Simulation summary

According to HSE06, Ag on the Mg site (site 2 of 5) in Mg15Sb (P-6m2) (1 in 45) (remark: doubtful: it includes the strain energy of another functional's geometry) has a substitution energy of -0.40 eV.
At the PET-OMat-S (machine-learned potential) level, Pb substituting for Ga in AgGaO2 (Pna21) (1 in 8) shows a substitution energy of 2.94 eV.